Simulation summary

We ran r2SCAN meta-GGA on Ti₂MnFe₃ intermetallic (No. 194) and found that its atomic volume is 13.5 Å^3/atom.
When SrBi2O6 (P-31m) (temperature: 300) is calculated with Boltzmann equation in PET-MAD, on a structure that the potential relaxed and DFT didn't, the off-diagonal share of the lattice thermal conductivity at 300 K in an MLIP-based BTE calculation is 2.50 %, the fractional four-phonon scattering rate Γ_4/Γ_tot of heat-carrying phonons at 300 K from the Boltzmann transport equation (BTE) using an ML interatomic potential is 6.1 %, the thermal-conductivity-weighted median phonon mean free path at 300 K from the BTE with a machine-learning interatomic potential is 39.6 nm, the a-axis lattice thermal conductivity at 300 K (BTE, machine-learned potential) is 7.61 W/mK, the κ_lat along the b axis at 300 K from the phonon Boltzmann equation with a machine-learned potential is 7.61 W/mK and the c-axis lattice thermal conductivity at 300 K from the Boltzmann transport equation with a machine-learned potential is 3.92 W/mK.
When Tl (Fm-3m) is calculated with r2SCAN meta-GGA, the magnetic moment per atom is 0.00 Bohr magnetons per atom.
We ran a learned potential, on slabs that it relaxed and DFT didn't on scandium tantalum boride (ScTaB₄) (No. 71) and found that its average surface energy of the equilibrium crystal shape from slabs relaxed with a machine-learned potential rather than DFT is 3.32 J/m^2, its surface area share of the dominant form in the equilibrium morphology (slabs relaxed by ML potential, not DFT) is 51 %, its equilibrium morphology flatness from MLFF-optimised slabs without DFT re-optimisation is 1.028, its Wulff shape elongation (MLIP-relaxed slabs, no DFT relaxation) is 1.01 and its Wulff shape sphericity (MLIP-relaxed slabs, no DFT relaxation) is 0.93.